Task: estimate the r2SCAN+rVV10 result for the etch step (*Ge)SiCl3 → *GeCl + SiCl2(g) (SiCl2 leaving) on Ge(111), with one H on each top Ge atom (1.25 nm² cell).
Answer: bond length d_Ge–Cl in the product for the bond formed in the reaction 2.20 Å